intermetallic V₂Pt₃Zn(101) slab [P4/mmm], 10.6 Å thick layer
functional: SOGGA
D(E) averaged from about 0.2 eV below to about 0.2 eV above EF: 0.818 states/eV per atom
spin polarization P close to the Fermi level: 6.76 %
maximum local spin moment: 0.988 μ_B

intermetallic Ta₅Mn₄Fe(101) slab [P4/mmm], 8.9 Å thick layer
functional: r2SCAN
D(E) averaged from about 0.2 eV below to about 0.2 eV above EF: 0.539 states/eV per atom
spin polarization P close to the Fermi level: 17.89 %
maximum local spin moment: 4.022 μ_B

intermetallic Fe₂Pt₂Ni₅(100) slab [C2/m], 12.0 Å thick layer
functional: r2SCAN
D(E) averaged from about 0.2 eV below to about 0.2 eV above EF: 0.797 states/eV per atom
spin polarization P close to the Fermi level: -63.53 %
maximum local spin moment: 3.116 μ_B

LaZrAs (lanthanum zirconium arsenide) [P4/nmm]
functional: r2SCAN
D(E) averaged from about 0.2 eV below to about 0.2 eV above EF: 0.805 states/eV per atom